First-principles data

Within r2SCAN ΔSCF, the vacancy-Te pair (VGa–TeAs) in zinc-blende AsGa in F-43m, cubic (charge -2, atom: Ga with 3 As at 2.44 to 2.45 Å and 1 Te at 2.63 Å, 2.6 Å from the defect) (remark: such values missed their lab check, which had only other elements; one k-point can split like atoms by about 0.3 eV) is found to have a core-level Ga 2p binding-energy shift (relative to the perfect crystal) of -0.31 eV, an initial-state part of the Ga 2p shift (relative to the perfect crystal) of -0.29 eV and a final-state (screening) part of the Ga 2p shift (relative to the perfect crystal) of -0.02 eV.
A Ga atom (with a share of the trapped electrons; neighbours O at 1.85, 1.94, 2.00 and 2.08 Å; nearest metal In at 2.89 Å; 1.77 Å from the defect) at an O vacancy (charge 0; the missing O was bonded to 2 In, 1 Ga and 1 Zn; nearest metals In at 1.7 Å, Ga at 1.8 Å, Zn at 2.2 Å, In at 2.4 Å and In at 3.4 Å) in amorphous In-Ga-Zn oxide (In:Ga:Zn = 3:2:1) was studied in LAK ΔSCF on r2SCAN geometries (remark: not checked against measurements; a learned potential made the glass), where its core-level Ga 2p binding-energy shift (relative to its element's mean in the defect-free film) equals -0.38 eV.
A Ga atom (with a share of the trapped electrons; neighbours O at 1.88, 1.88 and 1.93 Å; nearest metal Ga at 2.47 Å; 1.5 Å from the defect) at an O vacancy with one H 2.8 Å away (charge -1; as H on metal; the missing O was bonded to 3 Ga; the metals nearest to the vacant site are Ga at 1.5 Å, Ga at 1.7 Å, Ga at 2.2 Å, Ga at 3.2 Å and Ga at 3.3 Å) in a-InGaO (In:Ga = 1:5) was studied in r2SCAN ΔSCF (remark: not checked against measurements; a learned potential made the glass; metals trap two of the electrons, and in HSE06 such forms are almost never as stable as charge +1; without the cell's charged background, about 0.2 eV higher per unit of positive charge), where its core-level Ga 2p binding-energy shift (relative to its element's mean in the defect-free film) equals -0.51 eV.
Within LAK ΔSCF on r2SCAN geometries, a Ga atom (neighbours O at 1.76, 1.78 and 1.80 Å; nearest metal Zn at 3.00 Å; 2.09 Å from the defect) at an O vacancy (charge +2; the missing O was bonded to 2 Ga and 1 Zn; nearest metals Ga at 2.1 Å, Zn at 2.6 Å, Zn at 3.0 Å, Ga at 3.3 Å and Zn at 3.4 Å) in a-GaZnO (Ga:Zn = 1:5) (remark: not checked against measurements; a learned potential made the glass; without the cell's charged background, about 0.2 eV higher per unit of positive charge) is found to have a core-level Ga 2p binding-energy shift (relative to its element's mean in the defect-free film) of 1.12 eV.
Within LAK ΔSCF on r2SCAN geometries, a Ga atom (neighbours O at 1.83, 1.84 and 1.85 Å; H at 1.65 Å; nearest metal Zn at 3.05 Å; 1.65 Å from the defect) at an O vacancy holding one H (charge -1; as H on metal; the missing O was bonded to 1 In and 2 Ga; nearest metals Ga at 1.9 Å, Ga at 1.9 Å, Zn at 3.0 Å, Ga at 3.1 Å and Ga at 3.2 Å) in amorphous 1:2:1 indium-gallium-zinc oxide (remark: not checked against measurements; a learned potential made the glass; it may ionize in a larger cell; metals trap two of the electrons, and in HSE06 such forms are almost never as stable as charge +1; includes a lasting rearrangement of the glass; without the cell's charged background, about 0.2 eV higher per unit of positive charge) is found to have a core-level Ga 2p binding-energy shift (relative to its element's mean in the defect-free film) of -0.21 eV.
Within HSE06 ΔSCF on r2SCAN geometries, a Ti interstitial defect (Ti_i) in hexagonal GaN (charge +4, atom: Ga with 4 N at 1.83 to 2.25 Å, 1 Ti at 2.58 Å and 1 Ga at 2.64 Å, 2.6 Å from the defect) (remark: such values missed their lab check, which had only other elements) is found to have a core-level Ga 2p binding-energy shift (relative to the perfect crystal) of 2.42 eV.
Within PBEsol ΔSCF on HSE06 geometries, a Ga atom (bonded to 3 O at 1.80 to 1.95 Å and 1 N at 1.92 Å; bonded to the added N; 1.9 Å into the amorphous InGa3Zn2O8 from the interface) at an O vacancy with 2 N in place of 2 O beside it (charge +6; 0.5 Å into the amorphous InGa3Zn2O8 from the interface) in a stack of bilayer of a-HfO2 on top of a-InGa3Zn2O8 (remark: atoms' shifts narrowly missed their lab check; one small model of the interface; includes a wider rearrangement of the stack; an unsure alignment; atoms move off their sites; the defect has rebonded away from its first site) is found to have a core-level Ga 2p binding-energy shift (relative to the mean line inside the amorphous InGa3Zn2O8 without the defect) of 0.54 eV, an initial-state part of the Ga 2p shift (relative to the mean line inside the amorphous InGa3Zn2O8 without the defect) of 0.74 eV and a final-state (screening) part of the Ga 2p shift (relative to the mean line inside the amorphous InGa3Zn2O8 without the defect) of -0.20 eV.
A Ga atom (with a share of the trapped electrons; neighbours O at 1.90, 1.90 and 1.92 Å; nearest metal Ga at 2.46 Å; 3.9 Å from the defect) at an O vacancy holding one H (charge -1; as H on metal; the missing O was bonded to 2 Ga and 1 Zn; nearest metals Ga at 1.6 Å, Zn at 1.8 Å, Ga at 3.1 Å, Zn at 3.4 Å and Ga at 3.5 Å) in a-GaZnO (Ga:Zn = 2:1) was studied in LAK ΔSCF on r2SCAN geometries (remark: not checked against measurements; a learned potential made the glass; metals trap two of the electrons; without the cell's charged background, about 0.2 eV higher per unit of positive charge), where its core-level Ga 2p binding-energy shift (relative to its element's mean in the defect-free film) equals -0.59 eV.
Within LAK ΔSCF on r2SCAN geometries, a Ga atom (neighbours O at 1.83, 1.84 and 1.86 Å; H at 1.65 Å; nearest metal Zn at 3.08 Å; 1.65 Å from the defect) at an O vacancy holding one H (charge +1; as H on metal; the missing O was bonded to 1 Ga and 2 Zn; nearest metals Ga at 1.8 Å, Zn at 2.1 Å, Zn at 2.8 Å, Zn at 3.2 Å and Zn at 3.3 Å) in amorphous 1:1:4 indium-gallium-zinc oxide (remark: not checked against measurements; a learned potential made the glass; without the cell's charged background, about 0.2 eV higher per unit of positive charge) is found to have a core-level Ga 2p binding-energy shift (relative to its element's mean in the defect-free film) of 0.63 eV.
A Ga atom (bonded to 3 N at 2.01 to 2.03 Å; 1.8 Å from the defect's centre; 5.8 Å into the Al0.25Ga0.75N from the interface at the metal face (0001) of Al0.25Ga0.75N) at an N vacancy (charge 0; spin moment 1 μB; 5.8 Å into the Al0.25Ga0.75N from the interface at the N face (000-1) of Al0.25Ga0.75N) in a stack of Si3N4 on the polar planes of Al0.25Ga0.75N was studied in PBEsol ΔSCF on HSE06 geometries (remark: atoms' shifts narrowly missed their lab check; one small model of the interface; the mean of any spin-split line), where its core-level Ga 2p binding-energy shift (relative to the same atom without the defect) equals -0.67 eV.
A Ga atom (with a share of the trapped electrons; neighbours O at 1.89, 1.89 and 1.91 Å; nearest metal Ga at 2.41 Å; 1.41 Å from the defect) at an O vacancy (charge 0; the missing O was bonded to 3 Ga and 1 Zn; nearest metals Ga at 1.4 Å, Ga at 1.8 Å, Zn at 2.6 Å, Ga at 2.8 Å and Ga at 3.5 Å) in a-GaZnO (Ga:Zn = 5:1) was studied in HSE06 ΔSCF on r2SCAN geometries (remark: not checked against measurements; a learned potential made the glass; includes a lasting rearrangement of the glass), where its core-level Ga 2p binding-energy shift (relative to its element's mean in the defect-free film) equals -0.59 eV.
A Ga atom (neighbours O at 1.79, 1.81, 1.89 and 1.92 Å; nearest metal Zn at 2.66 Å) in amorphous 5:1:6 indium-gallium-zinc oxide (defect-free, quenched sample 6) was studied in r2SCAN ΔSCF (remark: not checked against measurements; a learned potential made the glass), where its core-level Ga 2p binding-energy shift (relative to its element's mean in the defect-free film) equals -0.19 eV.
A Ga atom (neighbours O at 1.82, 1.82 and 1.91 Å; H at 1.58 Å; nearest metal Zn at 2.59 Å; 1.58 Å from the defect) at an O vacancy holding one H (charge -1; as H on metal; the missing O was bonded to 1 Ga and 3 Zn; nearest metals Zn at 1.7 Å, Ga at 1.9 Å, Zn at 1.9 Å, Zn at 2.0 Å and Zn at 3.5 Å) in a-GaZnO (Ga:Zn = 1:2) was studied in HSE06 ΔSCF on r2SCAN geometries (remark: not checked against measurements; a learned potential made the glass; it may ionize in a larger cell; metals trap two of the electrons, and in HSE06 such forms are almost never as stable as charge +1; without the cell's charged background, about 0.2 eV higher per unit of positive charge), where its core-level Ga 2p binding-energy shift (relative to its element's mean in the defect-free film) equals -0.67 eV.
Within HSE06 ΔSCF, a Ga atom (bonded to 3 N at 1.94 Å; 2.0 Å from the defect's centre; 3.5 Å into the Al0.25Ga0.75N from the interface at the N face (000-1) of GaN) at an N vacancy (charge +1; 4.1 Å into the Al0.25Ga0.75N from the interface at the N face (000-1) of GaN) in a stack of Al0.25Ga0.75N grown pseudomorphically on GaN(0001) (remark: atoms' shifts narrowly missed their lab check; one small model of the interface; the alloy is an ordered stand-in) is found to have a core-level Ga 2p binding-energy shift (relative to the same atom without the defect) of 0.57 eV.
Within HSE06 ΔSCF on r2SCAN geometries, a Ga atom (with a share of the trapped electrons; neighbours O at 1.87, 1.89 and 2.10 Å; nearest metal Ga at 2.55 Å; 1.47 Å from the defect) at an O vacancy (charge 0; the missing O was bonded to 2 Ga and 1 Zn; nearest metals Ga at 1.5 Å, Ga at 1.7 Å, Ga at 3.5 Å, Ga at 3.6 Å and Zn at 3.6 Å) in amorphous Ga-Zn oxide (Ga:Zn = 1:1) (remark: not checked against measurements; a learned potential made the glass; includes a lasting rearrangement of the glass) is found to have a core-level Ga 2p binding-energy shift (relative to its element's mean in the defect-free film) of 0.14 eV.
A Ga atom (bonded to 3 N at 1.92 to 1.95 Å and 1 O at 1.97 Å; 4.0 Å from the defect's centre; 0.9 Å into the GaN from the interface at the Ga face (0001) of GaN) at an O vacancy (charge +2; 2.5 Å into the amorphous HfO2 from the interface at the Ga face (0001) of GaN) in a stack of GaN(0001) with an overlayer of HfO2 was studied in r2SCAN ΔSCF on HSE06 geometries (remark: atoms' shifts narrowly missed their lab check; one small model of the interface), where its core-level Ga 2p binding-energy shift (relative to the same atom without the defect) equals 0.60 eV.